- Ru(0001) with adsorbed SiCl(CH3)2: rev-vdW-DF2 net atoms-in-molecules (AIM) charge of the adsorbate 0.06 e, adsorption-induced work function change at a coverage of one adsorbate per 1.02 nm² -0.50 eV, highest-frequency harmonic mode of the adsorbate 3009 cm⁻¹
- Rh(cod)Cp adsorbed on Rh(111) precovered with 7.6 O per nm², 1.57 nm² cell, cod: 1,5-cyclooctadiene: rev-vdW-DF2 (remark: the search may have missed a lower arrangement of the layer) net atoms-in-molecules (AIM) charge of the adsorbate 0.51 e, Δφ on adsorption -1.76 eV, highest-frequency harmonic mode of the adsorbate 3150 cm⁻¹
- ring-C5 adsorbed on Mo(110), ring-C5: a ring of bare carbon atoms: rev-vdW-DF2 net atoms-in-molecules (AIM) charge of the adsorbate -2.47 e, adsorption-induced work function change at a coverage of one adsorbate per 1.12 nm² 0.25 eV, highest-frequency harmonic mode of the adsorbate 941 cm⁻¹